TaScS2 (P-3m1), +4.5% biaxial strain in the (11-20) plane; DFT (PBE); atomic volume: 17.2 Å^3/atom
Si4C3Ge (Cm), +1% uniaxial strain along [001]; PET-OMAD-S (machine-learned potential); atomic volume: 12.5 Å^3/atom